{"compound": "O site occupied by N in a stack of amorphous SiO2 between two Mo(110) contacts with an extra 1.8 O per nm²", "system": "amorphous SiO2 region, 4.7 Å away from the last atomic plane of the electrode at interface 1, bonded to 2×Si, 8.9×10¹³ cm⁻²", "method": "hybrid DFT (HSE06)", "remark": "one site in one model; includes a wider rearrangement of the stack; not checked against measurements", "formation energy at the electrode's Fermi level (against N2 molecules and O2 molecules) [eV]": 4.01}
{"compound": "a-HfO2 (6.7 OH/nm²)", "system": "reaction O-H* + MoO2Cl2 → O-MoO2Cl* + HCl at a full inhibitor layer of trimethoxy(propyl)silane (bound by Si(nPr)(OMe)3 + H* → SiC5H13O2* + CH4O; 2.5 per nm²), surface cell area 1.19 nm², p = 10 Pa", "method": "transition-state theory on rev-vdW-DF2//r²SCAN+rVV10", "remark": "not checked against measurements; from a constrained structure, not a true saddle; one patch of a glass that a learned potential made; with estimated vibrations", "Arrhenius activation energy of the reaction from the adsorbed state (400 °C) [eV]": 1.33, "log10 of the rate constant of the reaction from the adsorbed state in s⁻¹ (400 °C)": 1.8, "log10 of the reaction probability per collision (400 °C)": -13.2}
{"compound": "surface reaction HF_ad → F_ad + H_ad on the Al termination of γ-TiAl(110)", "method": "r²SCAN+rVV10//rev-vdW-DF2", "remark": "the same calculation in rev-vdW-DF2 missed its lab check; the slab's lower magnetic state isn't used", "activation barrier from the adsorbed reactant [eV]": 0.19, "energy of the transition state relative to the gas-phase reactant [eV]": -0.09}
{"compound": "hexagonal Ru", "space_group": "P63/mmc", "system": "[0001]-oriented step edge on the (10-10) face, average over 8-fold coordinated Ru atoms (cutoff 3.15 Å) on the unreconstructed (4-1-30) vicinal surface, monolayer-high steps, 9.4 Å wide terraces with closely spaced top two planes, edge termination second lowest in PBEsol energy, with 5-fold coordinated Ru as its least coordinated atom", "method": "DFT (PBEsol)", "outward displacement from the bulk site (normal to the vicinal surface) [Å]": -0.11, "mean change in its bond lengths from the bulk [%]": -1.3, "centre of its occupied d states (relative to the Fermi level) [eV]": -2.65}
{"compound": "a-InGaZnO4 (cooling rate 3 K/ps)", "system": "O atom (neighbours Zn at 1.91 Å (which has 4 O), Ga at 1.92 Å (5 O), In at 2.13 Å (6 O)), no defects, quench #2, broadening = 1 eV, energy calibrated to expt. ZnO peak", "method": "r²SCAN with half a core hole", "remark": "not checked against measurements; a learned potential made the glass", "peak cross-section of the O K-edge absorption (1st of 3 peaks) [Mb]": 1.12, "peak cross-section of the O K-edge absorption (2nd of 3 peaks) [Mb]": 0.95, "peak cross-section of the O K-edge absorption (3rd of 3 peaks) [Mb]": 0.78}
{"compound": "W (110), bare", "system": "bis(cyclopentadienyl)dimethylhafnium adsorbed on a full inhibitor layer of acetylacetone (enol) (bound by Hacac → C5H7O2* + ½ H2; 2.7 per nm²), less one molecule per cell,, lateral cell area: 1.48 nm²", "method": "transition-state theory on optB88-vdW//r²SCAN+rVV10", "remark": "not checked against measurements; with estimated vibrations", "Arrhenius activation energy of molecular desorption (250 °C) [eV]": 1.71, "log10 of the rate constant of molecular desorption in s⁻¹ (150 °C)": 0.0, "log10 of the rate constant of molecular desorption in s⁻¹ (250 °C)": 3.9, "log10 of the rate constant of molecular desorption in s⁻¹ (350 °C)": 6.5}
{"compound": "gaseous FCO", "system": "name: fluoroformyl radical", "method": "r²SCAN-D4//ωB97X-D3(BJ)", "adiabatic ionization energy [eV]": 9.50}
{"compound": "wurtzite BeO with Mg on 50% of the cation sites", "system": "stress-free, one quasi-random Be24Mg24O48 cell, single domain", "method": "r²SCAN+rVV10", "remark": "not checked against measurements", "piezoelectric constant d33 [pm/V]": 23.9, "piezoelectric constant d31 [pm/V]": -9.6, "piezoelectric constant d15 [pm/V]": -2.4, "piezoelectric constant d33,f of a clamped film (along c) [pm/V]": 11.98}
{"compound": "layer of atomic N on the Al-terminated RuAl(100) surface", "system": "9.8 N/nm²", "method": "BEEF-vdW on rescaled rev-vdW-DF2 geometries", "remark": "the same calculation in rev-vdW-DF2 missed its lab check on pure metals", "mean adsorption energy per N atom (N taken from gaseous NH3 minus 3/2 H2, negative if exothermic) [eV]": 0.23}
{"compound": "gallium arsenide (GaAs)", "system": "gallium vacancy, charge -1, spin 1, about C3v symmetry, nucleus: As with 3 Ga at 2.43 Å, 3.63 Å from the atom with the most spin", "method": "DD-PBE0 on HSE06 geometries", "remark": "probably depends on the cell's size; rough, as it's sensitive to the k-mesh; the isotropic part lacks core polarization", "isotropic ⁷⁵As hyperfine coupling a [MHz]": -5.92, "axial ⁷⁵As hyperfine coupling b (A∥ = a + 2b) [MHz]": -1.74}
{"compound": "Si3H8 on Si-terminated C54 TiSi2(111) with 8.8 preadsorbed Br atoms per nm²", "system": "simulation cell of 1.36 nm² in the surface plane", "method": "rev-vdW-DF2", "remark": "this method missed its lab check on clean surfaces; the surface itself rearranges; the layer rearranges into a lower form than its reference; it may split as it lands; the search may have missed a lower arrangement of the layer; may include a further rebuilding of the surface; the layer is metastable", "adsorption energy (negative if bound) [eV]": -0.32}
{"compound": "gallium nitride (GaN)", "system": "arsenic–vacancy complex (As(N)–V(Ga)), charge -2, spin 1/2, about Cs symmetry, nucleus: Ga with 4 N at 1.87 to 2.00 Å, 3.93 Å from the atom with the most spin, mean of 2 alike", "method": "hybrid DFT (HSE06)", "remark": "the isotropic part lacks core polarization", "principal ⁶⁹Ga hyperfine value (smallest in size) [MHz]": -14.3, "principal ⁶⁹Ga hyperfine value (middle in size) [MHz]": -17.2, "principal ⁶⁹Ga hyperfine value (largest in size) [MHz]": -18.2}
{"compound": "reaction H2O2 + Ge(OH)3(OGeF3) → GeF3(OOH) + Ge(OH)4 in aqueous solution", "system": "un-ionized molecules at 1 M in pure water, without explicit solvation", "method": "ωB97M-V/C-PCM//B3LYP-D4", "remark": "checked against only a few measurements", "Gibbs energy of reaction at 25 °C [kJ/mol]": 25.6}
{"compound": "interstitial O solute at the symmetric tilt grain boundary of C11b MoSi2 with boundary plane (112) and tilt axis [1-10]", "system": "1 solute atom per 0.82 nm²", "method": "DFT (PBEsol)", "remark": "not checked against measurements", "segregation energy from an interstitial site in bulk MoSi2 (negative if bound) (most stable site) [eV]": -1.56}
{"compound": "SnO2 (P42/mnm) with F on 2.08% of the O sites (1.1×10²¹ cm⁻³)", "system": "periodic array of neutral dopants, at the undoped r2SCAN lattice, no spin-orbit coupling", "method": "DFT (r2SCAN)", "remark": "not checked against measurements", "Fermi level above the conduction band edge (undoped host with as many electrons in jellium) [eV]": 1.297}
{"compound": "one nitrogen atom introduced into the amorphous WN structure", "system": "mean of the supercells, without zero-point correction", "method": "RPBE on rescaled r²SCAN geometries", "remark": "not checked against measurements; a cell of the glass isn't fully settled; a saddle's energy may be too low, if the glass itself settled; one hop may have a higher saddle; leaves out a cell with no converged saddle; exchange with the host's own atoms wasn't searched, and may be easier; for H in metallic glasses such barriers are mostly above the measured ones; a learned potential made the glass", "activation energy of permeation (per atom, from N2 gas) [eV]": 2.46, "activation energy of diffusion [eV]": 2.53}
{"compound": "Ta at the Σ11 (113)[1-10] symmetric tilt grain boundary in fcc Rh", "system": "substituting for Rh, 8.35 solute atoms per nm²", "method": "LAK + Landauer transport", "remark": "the same calculation in r2SCAN missed its lab check on pure metals' clean boundaries; the solute hardly binds there; the solute's site lies off the boundary plane; may not be converged", "specific resistance added to the clean boundary's [fΩ m²]": 0.478, "specific resistance [fΩ m²]": 0.664, "mean electron reflection probability [%]": 61.3, "Landauer conductance per area [×10¹⁵ S/m²]": 0.9230}
{"compound": "rutile-structured TiO2 with Ti-site Si substitution (1 in 8 f.u.)", "system": "(110) film coherently strained to SnO2, space group P1, ideal rutile axes with a ≤ b", "method": "PBEsol on r²SCAN+rVV10 geometries", "remark": "this method missed its lab check; for one orientation of the dopants", "optical permittivity along a": 5.94, "optical permittivity along b": 5.82, "optical permittivity along c": 6.41}
{"compound": "1H-WS2 monolayer, free-standing, with one top-side S point vacancy and one Mo atom", "method": "HSE06+rVV10 on r²SCAN+rVV10 geometries", "remark": "the same calculation in r2SCAN+rVV10 missed its lab check", "binding energy (at its deepest site, against the free atom, positive if bound) [eV]": 3.72, "energy relative to the free atom (at the transition state for passing through) [eV]": 1.23, "energy relative to an adatom on the pristine sheet (at its deepest site) [eV]": -2.93, "energy relative to an adatom on the pristine sheet (at the transition state for passing through) [eV]": 2.02}
{"compound": "amorphous indium gallium zinc oxide with an atomic ratio of In:Ga:Zn = 1:1:2", "system": "O atom (bonded to 2 In and 2 Zn; 2.55 Å from the defect) at an O vacancy holding one H (charge -1; as H on metal; the missing O was bonded to 3 In and 1 Zn; nearest metals Zn at 1.9 Å, In at 2.2 Å, In at 2.6 Å, In at 3.1 Å and Zn at 3.7 Å)", "method": "LAK on r²SCAN geometries", "remark": "such values missed their lab check; a learned potential made the glass; metals trap two of the electrons, and in HSE06 such forms are almost never as stable as charge +1; includes a lasting rearrangement of the glass", "quadrupole coupling C_Q of ¹⁷O [MHz]": 1.54}
{"compound": "fourth transition state in the aqueous cleavage of the Si-O bond of Si(OH)3-OH by water", "system": "3 further explicit waters, in pure water, associative path; at this point: Si-O breaks", "method": "ωB97M-V/SMD//B3LYP-D4", "Si-O Wiberg bond order (bond to the leaving group)": 0.25, "intrinsic atomic orbital charge on the central Si [e]": 1.90, "intrinsic atomic orbital charge on the leaving O [e]": -0.73}
{"compound": "GaN(0001)–Al2O3 interface structure", "system": "Al atom (bonded to 4 O at 1.86 to 2.05 Å; 1.7 Å from the defect's centre; 4.1 Å into the amorphous Al2O3 from the interface at the Ga face (0001) of GaN) at an O vacancy (charge 0; 3.6 Å into the amorphous Al2O3 from the interface at the Ga face (0001) of GaN) in a stack", "method": "HSE06 ΔSCF", "remark": "atoms' shifts narrowly missed their lab check; one small model of the interface; the glass has partly ordered; the frozen core made Al's shifts 12% off in test molecules", "core-level Al 2p binding-energy shift (relative to the mean line inside the amorphous Al2O3 without the defect) [eV]": -0.95}
{"compound": "gaseous BeF", "system": "name: beryllium monofluoride", "method": "B2GP-PLYP-D3(BJ)//ωB97X-D3(BJ)", "remark": "not checked against measurements", "vertical ionization energy [eV]": 9.15, "adiabatic ionization energy [eV]": 9.10, "vertical electron affinity [eV]": 0.91, "adiabatic electron affinity [eV]": 0.94, "anion vertical detachment energy [eV]": 0.97}
{"compound": "rhombohedral lead zirconium titanium oxide (Pb2ZrTiO6)", "space_group": "R3m", "system": "tantalum incorporated on the lead sublattice, Wyckoff 3a site, 9-fold coordinated by O, mean neighbour distance 2.77 Å", "method": "DFT (r2SCAN)", "remark": "this charge state isn't settled", "distance from the Ta atom to its nearest neighbour, O (charge +3) [Å]": 1.89, "displacement of the Ta atom from the lattice site (charge +3) [Å]": 0.77, "distance from the Ta atom to its nearest neighbour, O (charge +1) [Å]": 1.94, "displacement of the Ta atom from the lattice site (charge +1) [Å]": 1.58}
{"compound": "gas-phase reaction MoH2Cp2 + Si(OH)4 → MoH2(OSi(OH)3)Cp + CpH", "system": "second reactant: a molecular model of a silanol, in a model with no Si-H; surface modeled: silica", "method": "r²SCAN-D4//ωB97X-D3(BJ)", "remark": "not checked against measurements", "reaction enthalpy at 298 K [kJ/mol]": 127.8}
{"compound": "wz-AlN:Ga,Lu with 16.7% Ga and 16.7% Lu as percentages of all cation sites", "system": "no applied stress, one SQS realization with cell contents Al32Ga8Lu8N48", "method": "DFT (r2SCAN)", "static permittivity perpendicular to c (at fixed strain)": 8.95, "static permittivity along c (at fixed strain)": 10.79}
{"compound": "reaction MoCp(CO)2(NO)* + O* → Mo(cyclo[CCHCHCHCH])(CO)2(NO)* + OH* on Mo(110)", "method": "rev-vdW-DF2", "remark": "this method missed its lab check; a much lower path may exist; further bonds break past the saddle", "activation barrier from the separately adsorbed reactants [eV]": 2.59}
{"compound": "Ag", "space_group": "Fm-3m", "system": "Ni on Ag's site", "method": "r²SCAN + defect scattering theory", "residual resistivity in the dilute limit [μΩ cm per at.%]": 0.644}
{"compound": "polar Pca2₁ phase of ZrO2 with 3.12 cat.% Mg and compensating vacancies on 1.56% of O sites", "system": "(001) film under -3% biaxial strain, one quasirandom Zr31MgO63 supercell, lowest of the unconstrained polarization-reversal paths found, 32 f.u. reversed", "method": "DFT (PBEsol)", "remark": "not checked against measurements; the path passes a structure below both polar states", "switching barrier [meV per formula unit]": 22.7}
{"compound": "amorphous Si3N4 with 4.3 NH2 and 4.3 NH per nm², carrying the product of N-H* + Ru(EtCp)2 → N-Ru(EtCp)* + EtCpH", "system": "H2 adsorbed, lateral cell area: 1.16 nm²", "method": "HSE06-D3(BJ)//r²SCAN+rVV10", "remark": "not checked against measurements; one patch of a glass that a learned potential made; the precursor's own reaction is doubtful; the slab has a lower form", "molecular adsorption energy (negative if bound) [eV]": -0.14}
{"compound": "gas-phase reaction MoCpEt(CO)3 + NH3 → MoEt(NH2)(CO)3 + CpH", "method": "CCSD(T)//PBE0-D3(BJ)", "remark": "not checked against measurements; the saddle lies below the separated products; the barrier from the reactants' complex may be much higher", "activation enthalpy at 298 K (one step, from separated reactants) [kJ/mol]": 195.1}
{"compound": "Si–N bond cleavage by aqueous OH⁻ in the silicon nitride cluster model Si(NHSiH3)F2-NHSiH3", "system": "microsolvated by 3 extra waters, 1 mol/L etchant, associative route", "method": "LC-ωPBE-D3(BJ)/SMD//B3LYP-D4", "remark": "this method missed its lab check; in ωB97M-V/SMD it lies below a neighboring minimum, so is no barrier from that side", "Gibbs energy of the third transition state relative to the separated reactants (Si-N breaks and H transfer, 25 °C) [kJ/mol]": 3.6}